Calculated properties

Crystal; System; Theory; Remark; Result
hexagonal La2O3; N–N defect pair (N(O)–N(O)), lowest-energy structure taken separately for each charge; DD-r²SCAN; "the supercell may bias an open shell's anisotropy; not checked against measurements"; "slope of the formation energy with tensile biaxial strain in the (001) plane (charge +2, Fermi level at the valence band top) -87 meV/%; slope of the formation energy with tensile strain under uniaxial stress along [100] (charge +2, Fermi level at the valence band top, minimum over orientations) -34 meV/%; slope of the formation energy with tensile strain under uniaxial stress along [100] (charge +2, Fermi level at the valence band top, maximum over orientations) -7 meV/%"
rutile-structured TiO2 with Al-for-Ti and F-for-O substitutions (2 and 2, respectively, per 8-f.u. supercell); lowest-energy configuration found, relaxed to zero stress, space group Cm; r²SCAN+rVV10; not checked against measurements; "share of O in the valence band edge 0.95; share of Ti in the conduction band edge 0.92; share of O in the conduction band edge 0.07"
gas-phase ion-pair formation e⁻ + InMe2Br → InMeBr⁺ + CH3⁻ + e⁻; -; CCSD(T)//ωB97X-D3(BJ); not checked against measurements; thermochemical threshold energy at 0 K 9.45 eV
SiHBr* → SiBr* + H* on the Si/Ti-terminated C54-TiSi2(131) surface (lattice parameters a < b < c); -; RPBE//rev-vdW-DF2; "further bonds break past the saddle; the top lies below the separated reactants or products"; activation barrier from the adsorbed reactant 0.37 eV
pristine W(110); inhibitor layer of butylamine (bound by BuNH2 → C4H10N* + ½ H2), 1.48 nm² supercell, coverage of 0.7 molecules/nm²; r²SCAN+rVV10; this form may be reached only by further steps; "fraction of the surface covered by the molecules' van der Waals spheres 0.20; diameter of the widest opening 9.1 Å; mean height of the molecules' top atoms above the surface 5.2 Å"
bond scission of adsorbed CF2C(O)CCO that gives CFC(O)CCO* and F* on copper (111); -; harmonic transition-state theory on RPBE//rev-vdW-DF2; -; "log10 of the forward rate constant in s⁻¹ (200 °C) 5.9; log10 of the forward rate constant in s⁻¹ (300 °C) 7.2; log10 of the forward rate constant in s⁻¹ (400 °C) 8.1; log10 of the backward rate constant in s⁻¹ (300 °C, per site at unit coverages) 6.6"
Ir(111)-(2×2) with 0.25 ML of O in fcc sites; "C atom (in C2H5O; bonded to 2 H, O and C) of reacted Si(OEt)4 (split into C6H15O3Si (on Ir and O) and C2H5O (on Ir)), adsorption density 0.98 nm⁻²"; r²SCAN on r²SCAN+rVV10 geometries; other products may be lower; "Bader charge of C (ground state) 0.54 e; Bader charge of C (with the core hole, counting its charge) -0.53 e; adsorbate's gain of Bader electrons with the core hole (which overstates the charge transfer) 0.52"
electron-impact cracking of ScH2(NH2) gas to ScH2⁺ + NH2 + 2e⁻; -; PBE0-D3(BJ)//ωB97X-D3(BJ); "not checked against measurements; a ground state's spin is unsure"; thermochemical threshold energy at 0 K 11.00 eV
the reactant complex of the gas-phase abstraction CuI + H → Cu + HI; doublet; ωB97X-D3(BJ); -; "Cu-I distance (bond that the reaction breaks) 2.39 Å; Cu-I Mayer bond order (bond that the reaction breaks) 1.08; H-I distance (bond that the reaction forms) 3.57 Å; H-I Mayer bond order (bond that the reaction forms) 0.07"
the gas-phase addition MoO2Cl2 + Si2H6 → Mo(SiH3O)2Cl2; -; PW6B95-D3(BJ)//ωB97X-D3(BJ); not checked against measurements; reaction enthalpy at 298 K -170.4 kJ/mol
amorphous MgSiO3; reaction Si-O + H2O → Si-OH + H-O of one molecule with one Si-O bond, at one 1.55 Å bond picked for a low transition state, with the attacked Si bonded to 4 O, and the leaving O to 1 Si and 1 Mg at an angle of 151° to the bond; r²SCAN on r²SCAN+rVV10 geometries; "not checked against measurements; a learned potential made the glass; other bonds change too; the search is unsure in glasses with a metal"; energy of the molecule beside the bond before it reacts (relative to the free gas and the empty glass) -0.35 eV
amorphous InGaZnO4; "O atom (bonded to 1 In and 2 Ga; to 1 In, 2 Ga and 1 Zn without the defect; 2.51 Å from the defect) at an O vacancy (charge +2; the missing O was bonded to 2 In and 1 Ga; nearest metals In at 2.3 Å, Ga at 2.9 Å, In at 3.0 Å, Ga at 3.7 Å and Ga at 3.8 Å)"; LAK on r²SCAN geometries; "such values missed their lab check; a learned potential made the glass"; quadrupole coupling C_Q of ¹⁷O 5.02 MHz
reaction Ru(acac)(CO)* → Ru(acac)* + CO* on Ru(0001); acac: acetylacetonate; r²SCAN+rVV10//rev-vdW-DF2; "the same calculation in rev-vdW-DF2 missed its lab check; the top lies below the separated reactants or products"; activation barrier from the adsorbed reactant 0.08 eV
the gas-phase reaction Al(Me-amd)(CH3)2 → Al(CH3)2 + Me-amd; Me-amd: N,N'-dimethylacetamidinate; ωB97M(2)//PBE0-D3(BJ); not checked against measurements; reaction enthalpy at 298 K 505.1 kJ/mol
gas-phase dissociative electron attachment e⁻ + PHEt → PEt⁻ + H; -; CCSD(T)//ωB97X-D3(BJ); not checked against measurements; thermochemical threshold energy at 0 K 2.44 eV
GaP; P vacancy, charge state +3, free-carrier scattering neglected, defect concentration 1 × 10²⁰ cm⁻³, T = 300 K, RTA; HSE06 (partly with r²SCAN force constants) + T-matrix and Boltzmann transport; "the same calculation in r2SCAN missed its lab check on dopants that give free carriers; the defect's scattering is probably a little low; a lower structure may have been missed; this charge state may not be the stable one"; "phonon frequency (below which 50% of the heat is carried) 1.2 THz; phonon mean free path (below which 50% of the heat is carried) 410 nm"
corundum (Al2O3); Ru-for-Al substitution (Ru(Al)), spin magnetic moments of 1 and 0 μB in charge states 0 and -1, respectively; r2SCAN; such values missed their lab check; "emission width at 0 K (electron capture at charge 0) 0.70 eV; emission width at 0 K (hole capture at charge -1) 0.71 eV"
clean Si(001)-(2×1) surface; reaction BH3(g) → BH2* + H* (dissociative adsorption) at facing atoms of two dimer rows (bare Si and bare Si), cell cross-section 2.36 nm² parallel to the surface; r²SCAN+rVV10; "not checked against measurements; the path was followed in a higher electronic state"; reaction energy (from the separated reactants to the product) -2.58 eV
short-circuited WN(0001)/Hf0.5Zr0.5O2(001)/WN(0001) capacitor with a polar Pca2_1 film and W-terminated electrodes; thickness = 8 cation planes, ordered alloy configuration, misfit strain applied to the NiAs-type WN electrodes, abrupt interfaces and a single domain assumed, polarization w.r.t. nonpolar cubic fluorite; PBEsol on r²SCAN+rVV10 geometries; "the same calculation in HSE06 missed its lab check; the electrode is strained by up to 7.2%"; "electron barrier (interface that the polarization points away from) 1.86 eV; electron barrier (interface that the polarization points toward) 1.80 eV; hole barrier (interface that the polarization points away from) 2.19 eV; hole barrier (interface that the polarization points toward) 2.25 eV"
amorphous In-Ga-Zn oxide (In:Ga:Zn = 1:3:2); O atom (bonded to 1 In, 1 Ga and 1 Zn at 1.87 to 2.12 Å), defect-free, quenched sample 1; r²SCAN with semicore states; "such values missed their lab check; a learned potential made the glass"; quadrupole coupling C_Q of ¹⁷O 4.33 MHz
reaction of the HF2⁻ anion with Ti(OH)2F–OTi(OH)3 (model compound for TiO2) that cleaves the Ti–O linkage in water; 3 extra explicit H2O, [etchant] = 1 M, incoming ligand coordinates to the metal first; ωB97M-V/SMD//B3LYP-D4; "this method missed its lab check; includes the metal's uptake of water; the metal may hold too few waters; forms with a further bridge, which can be much lower, were left out"; electronic energy of the product complex relative to the separated reactants -132.7 kJ/mol
electron-impact dissociative attachment of SiH2(NH2)2 gas forming SiH(NH2)2 and H⁻; -; CCSD(T)//ωB97X-D3(BJ); not checked against measurements; thermochemical threshold energy at 0 K 3.26 eV
amorphous mixed oxide of indium, gallium and zinc in the atomic proportions 4:1:1; "O atom (bonded to 3 In; 2.96 Å from the defect) at an O vacancy holding two H (charge 0; as two H on metals; the missing O was bonded to 3 In and 1 Zn; nearest metals In at 2.1 Å, In at 2.1 Å, In at 2.1 Å, In at 3.3 Å and In at 3.8 Å)"; r2SCAN; "such values missed their lab check; a learned potential made the glass; includes a lasting rearrangement of the glass"; "quadrupole coupling C_Q of ¹⁷O 4.36 MHz; field-gradient asymmetry η 0.42"
anatase-phase TiO2 with 1 Ti replaced by Ga and 1 O replaced by Cl in a cell of 16 formula units; relaxed to zero stress, lowest-energy configuration sampled, SG P1, axes as in ideal anatase, a ≤ b; PBEsol on r²SCAN+rVV10 geometries; this method missed its lab check; "optical permittivity along a 6.64; optical permittivity along b 6.56; optical permittivity along c 6.08"